Computed values

GdS (Fm-3m) by DFT-r2SCAN -> elastic constant (C11) 235 GPa, elastic constant (C12) 24.0 GPa, elastic constant (C44) 26.3 GPa
YMgZn2Ga2 (P-3m1) by DFT-r2SCAN -> elastic constant (C11) 184 GPa, elastic constant (C12) 37.4 GPa, elastic constant (C13) 33.7 GPa, elastic constant (C33) 111 GPa, elastic constant (C44) 37.2 GPa, elastic constant (C14) 4.8 GPa
InZr4C2 (R-3m) by DFT-r2SCAN -> elastic constant (C11) 282 GPa, elastic constant (C12) 60.1 GPa, elastic constant (C13) 56.9 GPa, elastic constant (C33) 235 GPa, elastic constant (C44) 46.5 GPa, elastic constant (C14) 20.8 GPa
Hf2Se3S (Pmn21) by r2SCAN+rVV10 -> elastic constant (C44) 6.9 GPa, elastic constant (C55) 7.3 GPa, elastic constant (C66) 51.4 GPa